compound & space group & method & formation energy [eV/atom] \\
\hline
Mg9In2Ga & #123 & DFT-r2SCAN & -0.1 \\
RhCuSn4 & #140 & DFT-r2SCAN & -0.1 \\
La3TiSb5 & #193 & r2SCAN+rVV10 & -1.2 \\
GdNi(SO4)(OH)3 & #62 & r2SCAN+U & -1.9 \\
CsLiPuCl5 & #15 & r2SCAN+U & -2.3 \\
Au3SbTe & #160 & r2SCAN+rVV10 & 0.1 \\
MgCuAgIn & F-43m & DFT-r2SCAN & -0.1 \\
KEu(SeO3)2 & #15 & DFT-r2SCAN & -1.7 \\
RbCmTe4 & #125 & r2SCAN+rVV10 & -1.1 \\
AlNb3(PO4)6 & R3 & DFT-r2SCAN & -2.7 \\
KLiInAs2 & #12 & r2SCAN+rVV10 & -0.6 \\
Ag3Zn3Ga2 & #12 & DFT-r2SCAN & 0.0 \\
ZrPdGe & #62 & DFT-r2SCAN & -0.9 \\
BaSrPtSi & #160 & r2SCAN+rVV10 & -0.7 \\
ZnVTeO6 & C2/c & DFT-r2SCAN & -1.7 \\
Ba4ScWReO12 & #160 & DFT-r2SCAN & -2.9 \\
Ba2Cu2AsP & #187 & DFT-r2SCAN & -0.9 \\
Ba4AlBi8 & #25 & r2SCAN+rVV10 & -0.7 \\
Zr3Au2Zn7 & R-3m & DFT-r2SCAN & -0.4 \\
TiRh5Zn4 & #123 & DFT-r2SCAN & -0.6 \\
AgAlCr4Te8 & #216 & r2SCAN+rVV10 & -0.4 \\
EuSn5I12 & #12 & r2SCAN+rVV10 & -0.7 \\
Mn2FeCo & #216 & DFT-r2SCAN & 0.0 \\
Cs2InGaBr6 & #225 & r2SCAN+rVV10 & -1.4 \\
Hf3Ir2PdAl3 & #189 & DFT-r2SCAN & -0.9 \\
Mg4Pd2PtAg & #166 & DFT-r2SCAN & -0.6 \\
NaYNiH6 & #216 & DFT-r2SCAN & -0.4 \\
Rh(O2)F4 & #2 & r2SCAN+rVV10 & -1.2 \\
Sr3TcO6 & #14 & DFT-r2SCAN & -2.6 \\
CaCuAu4 & C2/m & DFT-r2SCAN & -0.4 \\
ZnPt3O8 & #166 & r2SCAN+rVV10 & -0.6 \\
Li3Cu4SnO8 & #12 & DFT-r2SCAN & -1.3 \\